Simulation summary

compound	case	theory	remark	Zr 3d5/2 core-level shift with respect to the substrate line [eV]	initial-state contribution to the Zr 3d5/2 core-level shift relative to the substrate peak [eV]	final-state contribution to the Zr 3d5/2 core-level shift relative to the substrate peak [eV]
bare, unpassivated (-111) surface of the monoclinic polymorph of ZrO2	surface Zr atom (bonded to 6 O, and to F of the adsorbate; 1.2 Å below the adsorbate-free surface's top heavy atom) beside intact adsorbed SF6, surface concentration Γ = 0.75 nm⁻²	r²SCAN ΔSCF on r²SCAN+rVV10 geometries	its lab check passed, but had no case like this; less sure for a transition metal in a compound	0.19	0.14	0.05